First-principles data

Q: What does hybrid DFT (HSE06) give for Ba6Bi2Te3O18 (Immm)?
A: The calculated Eg (with SOC) is 2.83 eV.

Task: estimate the DFT (r2SCAN) result for ScZr2In (I4/mmm).
Answer: In 5p electron count per atom (filled states) 2.6 and centroid of the occupied In 5p PDOS (EF = 0) -2.12 eV

Q: What does DFT (r2SCAN) give for ZrCuGeSb (P4/nmm)?
A: The average partial charge on zirconium by Bader partitioning is 1.50 e, the average partial charge on copper by Bader partitioning is 0.00 e, the average partial charge on germanium by Bader partitioning is -0.64 e and the average partial charge on antimony by Bader partitioning is -0.86 e.

Q: What does r²SCAN+U give for BaMnO3 (P63cm)?
A: The electron DOS mass mde is 6.6 m_e, the CB effective density of states at 300 K is 4.2e+20 per cm³, the energy of the next same-spin conduction band above the lowest conduction band is 0.00 eV, the hole eff. mass is 4.3 m_e, the valence band DOS mass is 4.7 m_e and the Nv at 300 K is 2.5e+20 per cm³.

Q: What does DFT (r2SCAN) give for CaZn2Ga6 (P4/mmm)?
A: The ε′(633 nm) is -29 and the dielectric loss factor ε″ at 633 nm wavelength is 35.

Q: What does r²SCAN shifted to the HSE06 gap give for SrRhRuO6 (P312)?
A: The calculated blueshift of the absorption onset from the bandgap is 0.18 eV, the direct optical absorption onset E_onset at 10 μm⁻¹ is 1.35 eV, the direct absorption coefficient at 589 nm is 42 per μm and the ideal PCE at 0.5 μm absorber thickness (direct transitions only) is 26.9 %.

Q: What does DFT (r2SCAN) give for Mg6PdBi2 (P-62m)?
A: The ħω_p is 4.29 eV, the Fermi velocity vF (rms) is 6.20 ×10⁵ m/s, the ρλ is 18.0 ×10⁻¹⁶ Ω m², the minimum plasma energy ħω_p is 3.56 eV, the maximum plasma frequency is 5.48 eV and the product of resistivity and electron mean free path along the most favourable axis is 12.7 ×10⁻¹⁶ Ω m².

Q: What does r²SCAN+U give for Mg6ZnMnO8 (P4/mmm)?
A: The hole effective mass in the ab plane is 2.0 m_e and the mh* (∥ c) is 4.5 m_e.

Q: What does DFT (r2SCAN) give for LaNiNb2N4 (Cmcm)?
A: The unscreened Drude plasma frequency ħω_p is 2.14 eV, the minimum principal-axis bare plasma energy ħω_p,min is 0.52 eV, the lowest bulk plasmon energy is 14.09 eV, the onset of interband transitions is 0.53 eV, the total solar absorptance of an opaque surface is 53 % and the visible transmittance T_vis at a film thickness of 10 nm is 25 %.

Q: What does DFT (r2SCAN) give for CaPdSeO6 (P312)?
A: The atomic volume is 12.1 A^3/atom.

Task: estimate the DFT (r2SCAN) result for Sc12Co5Bi (Immm).
Answer: electric field gradient Vzz at Bi -9.47 ×10²¹ V/m², EFG asymmetry parameter η at the Bi site 0.83, unsigned quadrupole coupling constant (QCC) of Bi 96.6 MHz and highest Bi NQR frequency 15.2 MHz

Q: What does DFT (r2SCAN) give for YAl2Sn2 (Cmcm) (remark: elastically unstable)?
A: The ρ is 5.70 g/cc.

Q: What does DFT (r2SCAN) give for CoRh3Zn2 (P4/mmm)?
A: The g(EF) is 0.46 per eV per atom.

Task: estimate the DFT (r2SCAN) result for TiCoB (P-62m).
Answer: L* 78, CIE 1976 a* coordinate -1, b* coordinate in CIELAB colour space -1 and C* value in CIELAB color space 2

Q: What does r²SCAN+rVV10 give for Tl2TeSe4 (C2/m)?
A: The effective mass of conduction electrons along a direction inclined 12° to the reciprocal lattice vector a* is 0.14 m_e, the me* (12° from [001]) is 0.30 m_e and the effective mass of electrons along the crystallographic b axis is 0.37 m_e.

Task: estimate the DFT (r2SCAN) result for Sc2Cu (Cmcm).
Answer: Sc 3d electron count per atom (filled states) 1.9, centroid of the occupied Sc 3d PDOS (EF = 0) -1.27 eV, Cu 3d electron count per atom (filled states) 9.7 and centroid of the occupied Cu 3d PDOS (EF = 0) -3.31 eV

Task: estimate the DFT (r2SCAN) result for Cs2CuF4 (Cmce).
Answer: electron effective mass m* 16.00 m_e

Q: What does DFT (r2SCAN) give for 12H-Na2Ba6Ru2V2O17?
A: The formation energy is -2.60 eV atom⁻¹.

Q: What does DFT (r2SCAN) give for Cs2BeSe2 (Cmmm)?
A: The Eg (r2SCAN, no SOC) is 3.26 eV.

Q: What does DFT (r2SCAN) give for Y2ZrGe2 (P4/mbm)?
A: The g(EF) is 0.62 per eV per atom.

Task: estimate the DFT (r2SCAN) result for La6AgIn (I4/mmm).
Answer: ħω_p 2.87 eV, Fermi velocity vF (rms) 3.18 ×10⁵ m/s, ρλ 20.3 ×10⁻¹⁶ Ω m², minimum plasma energy ħω_p 2.74 eV, maximum plasma frequency 2.93 eV and product of resistivity and electron mean free path along the most favourable axis 18.6 ×10⁻¹⁶ Ω m²

Q: What does r²SCAN+rVV10 give for Cs6YS4 (P63mc)?
A: The average partial charge on cesium by Bader partitioning is 0.69 e, the average partial charge on yttrium by Bader partitioning is 1.88 e and the average partial charge on sulfur by Bader partitioning is -1.47 e.

Task: estimate the DFT (r2SCAN) result for Dy5Ge3B (P63/mcm).
Answer: R at λ = 450 nm 42 %, R at λ = 550 nm 44 %, R at λ = 633 nm 45 % and R at λ = 650 nm 45 %

Task: estimate the DFT (r2SCAN) result for Ti5Rh6Al (Immm).
Answer: Ti-3d N(EF) per eV per Ti atom 0.95, Rh-4d N(EF) per eV per Rh atom 0.30 and Al-3p N(EF) per eV per Al atom 0.42